Computed values

| Crystal | Space group | System | Theory | Remark | E<sub>surf</sub> [J/m²] | experimental value |
|---|---|---|---|---|---|---|
| beta-calcium tetraborate | - | (210) surface plane | r2SCAN | - | 1.21 | - |
| YAlSi | #63 | (110) surface plane | r2SCAN | - | 1.34 | - |
| Th2O2TeS | P4mm | (001) surface | r2SCAN | - | 0.29 | - |
| B2 NbRu | #221 | (100) surface plane | r2SCAN | - | 2.49 | - |
| rock salt titanium carbide | #225 | (100) surface plane | PBE | - | 1.63 | TiC (Fm-3m): mean surface energy = 1.19 J/m² (face) |
| LaYReRu<sub>3</sub> | #164 | (0001) surface plane | PBE | - | 1.47 | - |
| BaAu2Ge2 | I4/mmm | (112) surface | PBE | - | 0.54 | - |
| CsCl-type ruthenium monosilicide | - | (210) surface plane | r²SCAN+rVV10 | - | 2.35 | - |
| c-boron nitride | - | (110) surface plane | r²SCAN+rVV10 | - | 3.31 | - |
| ThCr2Si2-type BaRu<sub>2</sub>As<sub>2</sub> | - | (001) surface plane, terminated at a different atomic plane | PBE | - | 0.79 | - |
| fluorite-type tin dioxide | #225 | (111) surface plane | PBE | - | 0.57 | - |
| Ba<sub>2</sub>CuO<sub>2</sub>I | #12 | (001) surface plane, terminated at a different atomic plane | r²SCAN+rVV10 | may be polar | 0.69 | - |
| PrFeSi<sub>2</sub> | #11 | (111) surface plane | r2SCAN | - | 1.22 | - |
| Na<sub>2</sub>Tl<sub>2</sub>OBr<sub>2</sub> | #139 | (001) surface plane | rev-vdW-DF2 | - | 0.09 | - |
| alpha-NaOH | Cmcm | (010) surface | r²SCAN+rVV10 | - | 0.08 | - |
| Ni<sub>3</sub>As<sub>2</sub>Se<sub>2</sub> | #164 | (0001) surface plane, without spin polarization | r2SCAN | - | 0.09 | - |